Simulation summary

* Ni2 Se1 Te2(001) surface (No. 2), 14.9 Å slab: PBEsol surface energy 0.29 J/m2
* Ba3 O9 Ta1 Zr2 (No. 164), Cl replacing O (Cl_{O}) (next to 2 Zr), 1 of 18 replaced: r²SCAN lattice constant a 5.937 Å, lattice constant c 7.331 Å, mean distance from the doped site to its 2 nearest neighbours 2.507 Å, change in volume per atom 3.413 %
* Mo1 Rh2 Ti3(110) surface (No. 123), 8.8 Å slab: PBEsol work function 4.39 eV
* Ru2 W1 (No. 15), Nb replacing W (Nb_{W}), 1 of 16 replaced: r²SCAN lattice constant a 5.403 Å, lattice constant b 5.402 Å, lattice constant c 12.12 Å, mean distance from the doped site to its 12 nearest neighbours 2.777 Å, change in volume per atom 0.272 %